orthorhombic Au1 Ba1 Si3 Sr1 [No. 69] was studied in r²SCAN, where its states at Fermi level with spin-orbit coupling equals 0.14 per eV per atom.

tetragonal Ba1 Cu2 Sn2 [No. 129] was studied in r²SCAN, where its states at Fermi level with spin-orbit coupling equals 0.43 per eV per atom.

Within r2SCAN+rVV10, tetragonal La1 O1 Sn1 Te2 [No. 129] is found to have a states at Fermi level with spin-orbit coupling of 0.23 per eV per atom.

monoclinic Au11 Ga1 Y1 [No. 12] was studied in r²SCAN, where its states at Fermi level with spin-orbit coupling equals 0.32 per eV per atom.

Within r²SCAN, tetragonal Ga1 Pt1 V2 [No. 123] is found to have a states at Fermi level with spin-orbit coupling of 0.73 per eV per atom.

Within r²SCAN, cubic Hf1 In1 Ni1 Pt1 [No. 216] is found to have a states at Fermi level with spin-orbit coupling of 0.58 per eV per atom.

Within r²SCAN, monoclinic Ir5 Pt1 Ti6 [No. 12] is found to have a states at Fermi level with spin-orbit coupling of 0.61 per eV per atom and a cohesive energy with spin-orbit coupling of 6.35 eV/atom.

TaNbWMo [P4mm] was studied in r²SCAN, where its states at Fermi level with spin-orbit coupling equals 0.59 per eV per atom.